PdIn2 [Fm-3m, cubic] by r2SCAN => r2SCAN resistivity of a square wire of width 8 nm at 300 K 16.2 uOhm cm
ZrPd2 [I4/mmm, tetragonal] by r2SCAN => r2SCAN resistivity of a square wire of width 8 nm at 300 K 26.4 uOhm cm
LaAlSn2 [Cmcm, orthorhombic] by r2SCAN => r2SCAN resistivity of a square wire of width 8 nm at 300 K 26.6 uOhm cm
PtTe [R-3m, rhombohedral] by r2SCAN => r2SCAN resistivity of a square wire of width 8 nm at 300 K 29.3 uOhm cm
Ti5Si3O [P63/mcm, hexagonal] by r2SCAN => r2SCAN resistivity of a square wire of width 8 nm at 300 K 35.1 uOhm cm
LiPd2Be [Fm-3m] by r2SCAN => r2SCAN resistivity of a square wire of width 8 nm at 300 K 25.4 uOhm cm
B2 ScCu [Pm-3m] by r2SCAN => r2SCAN resistivity of a square wire of width 8 nm at 300 K 30.2 uOhm cm
MgRhH [P4/mmm, tetragonal] by r2SCAN => r2SCAN resistivity of a square wire of width 8 nm at 300 K 8.1 uOhm cm
TiVMoB2 [Pmc21, orthorhombic] by r2SCAN => r2SCAN resistivity of a square wire of width 8 nm at 300 K 20.8 uOhm cm
BaPtSb [P-6m2, hexagonal] by r2SCAN => r2SCAN resistivity of a square wire of width 8 nm at 300 K 41.2 uOhm cm
A15 Ta3Sb by r2SCAN => r2SCAN resistivity of a square wire of width 8 nm at 300 K 91.7 uOhm cm
MgAuSb [F-43m] by r2SCAN => r2SCAN resistivity of a square wire of width 8 nm at 300 K 89.0 uOhm cm
ScPtCd [I4mm, tetragonal] by r2SCAN => r2SCAN resistivity of a square wire of width 8 nm at 300 K 36.5 uOhm cm
L21 YPd2In by r2SCAN => r2SCAN resistivity of a square wire of width 8 nm at 300 K 32.2 uOhm cm
LaOs2SiP [I4mm] by r2SCAN => r2SCAN resistivity of a square wire of width 8 nm at 300 K 24.3 uOhm cm
LiIrZnAl [F-43m, cubic] by r2SCAN => r2SCAN resistivity of a square wire of width 8 nm at 300 K 19.2 uOhm cm